(1$\bar{1}$00) GaN capped with SiO$_{2}$, Ga atom (bonded to 1 O at 1.87 Å and 3 N at 1.92 to 2.07 Å; 2.7 Å from the defect's centre; 1.6 Å into the GaN from the interface) at an N vacancy with added 2 H (charge +1; 0.3 Å into the amorphous SiO2 from the interface) in a stack by HSE06 (remark: one small model of the interface; atoms move off their sites; a lower structure may be missing) → IAO atomic charge of gallium in the electronic ground state 0.94 e